First-principles data

[PBEsol ΔSCF on r²SCAN+rVV10 geometries] clean (100) surface of silicon with p(2×2) ordering of buckled dimers, F atom (bonded to Si of the surface; one of 3 alike) of reacted SF6 (split into F3S (on Si) and 3 × F (on Si)), coverage 0.85 per nm² (remark: its lab check passed, but had no case like this; other products may be lower): EB(F 1s) (adsorbate-free surface E_vac = 0, calibrated to one experimental line) = 690.42 eV
[r2SCAN meta-GGA] fcc Rh(111) with 8.0 N atoms per nm², deposited at random and annealed, mean of 2 samples, 100 Å² surface cell (remark: not checked against measurements): share of surface-reflected electrons that conserve k∥ = 0.37, interband reflection probability of electrons = 0.53
[DD-r²SCAN] beta-silicon nitride, substitutional Os impurity at the Si site (Os_Si), net spin 0 μB at charge 0 and 1 μB at charge -1 (remark: such values missed their lab check): E_rel (q = 0, from the q = -1 geometry) = 0.87 eV, HR factor, q = 0, starting at the q = -1 geometry = 20, effective mode energy in charge state 0, one-dimensional 0/-1 configuration coordinate = 36 meV, E_rel (q = -1, from the q = 0 geometry) = 0.84 eV, HR factor, q = -1, starting at the q = 0 geometry = 20, effective mode energy in charge state -1, one-dimensional 0/-1 configuration coordinate = 35 meV
[optB88-vdW//rev-vdW-DF2] SiHCl₃* → SiCl₃* + H* on Co(0001) (remark: the same calculation in rev-vdW-DF2 missed its lab check; the path may rise further; it probably has a faster way to split; only an estimate, as no saddle converged; further bonds break past the saddle): transition-state energy relative to the adsorbed reactant = 0.46 eV, apparent activation energy relative to the gas-phase reactant = -0.08 eV